ZrNiRhZn in I-4m2 | r2SCAN meta-GGA | magnitude of the Ni quadrupole coupling constant 0.820 MHz | highest Ni NQR frequency 0.410 MHz | principal EFG component V_zz at the Rh site 1.08 ×10²¹ V/m² | Rh quadrupolar asymmetry parameter η_Q 0.00 | principal EFG component V_zz at the Zn site -1.39 ×10²¹ V/m² | Zn quadrupolar asymmetry parameter η_Q 0.00
Pt2ZnAl in I4/mmm | r2SCAN meta-GGA (remark: metallic, and in good metals electrons carry most of the heat) | ratio of bulk modulus to shear modulus 2.58 | longitudinal sound velocity 4.70 km/s | shear-wave speed c_s 2.38 km/s | mean acoustic wave velocity 2.66 km/s | Θ_D 327 K | amorphous limit of the lattice thermal conductivity 0.90 W/m·K
ScRhPtCu in Pmmm | r2SCAN meta-GGA | CIELAB lightness L* 80 | CIELAB red-green coordinate a* 1 | b* -1 | C*_ab 2
Sc2CuAl3 in P63/mmc | r2SCAN meta-GGA | ε_2 at 3 eV excluding the intraband (Drude) term 12 | ε_2 at 5 eV excluding the intraband (Drude) term 11
ScMg2Sn in P4/mmm | r2SCAN meta-GGA | average interband ε₂ between 800 and 2500 nm 20
Y4US7 in Cm | r2SCAN meta-GGA | shortest Y–S distance 2.68 angstrom | shortest U–S distance 2.74 angstrom
Pd3Zn2Al2 in R-3m | r2SCAN meta-GGA | bare conduction-electron plasma energy E_p 6.43 eV | lowest principal unscreened plasma frequency 5.64 eV | lowest plasmon energy 16.68 eV | plasmonic figure of merit −ε′/ε″ at 633 nm 1.4 | solar absorptance of an opaque sample 28 % | luminous transmittance T_lum for a 10 nm thin film 38 %
FeGe(BO3)2 in P-1 | r2SCAN+U | bulk modulus K 178 GPa